Within transition-state theory on HSE06-D3(BJ)//r2SCAN+rVV10, the etch step (*Ge)2(*GeCl)GeCl + H2O(g) + H2O(g) → (*Ge)2(*GeCl)Ge(OH) + HCl(g) + H2O(g) (H2O replacing Cl, with a second H2O as the proton's relay) on chlorine-passivated Ge(100)-2×1 surface with one chlorine atom on each dimer atom (A_cell = 1.28 nm²) (remark: r2SCAN+rVV10 missed its lab check on barriers; a higher saddle may lie on the way; a lower path may exist; the products lie above the transition state; the saddle may be that of another motion) is found to have a common logarithm of the rate coefficient in s⁻¹ for crossing the barrier from the adsorbed state at 25 °C of -3.3, a common logarithm of the rate coefficient in s⁻¹ for crossing the barrier from the adsorbed state at 250 °C of 2.9 and a common logarithm of the rate coefficient in s⁻¹ for crossing the barrier from the adsorbed state at 600 °C of 6.1.
Within transition-state theory on optB88-vdW//r2SCAN+rVV10, the reaction N-H* + Ru(dmbd)(CO)3 → N-Ru(CO)3(dmbd·H)* (Ru(dmbd)(CO)3 = tricarbonyl(2,3-dimethylbutadiene)ruthenium) on AlN(0001), with NH2 on three in four of the top Al atoms and NH3 on the rest (1.00 nm² cell, gas at 10 Pa) (remark: r2SCAN+rVV10 missed its lab check on sticking probabilities; includes a surface proton's move; the polar slab has an unscreened field; the product can fall back, so it assumes a further step that takes 1 s; with estimated vibrations) is found to have a log10(net TOF / s⁻¹) at 150 °C, without competing reactions of -32.1, a log10(net TOF / s⁻¹) at 250 °C, without competing reactions of -28.5, a log10(net TOF / s⁻¹) at 350 °C, without competing reactions of -25.9 and a log10(net TOF / s⁻¹) at 450 °C, without competing reactions of -24.1.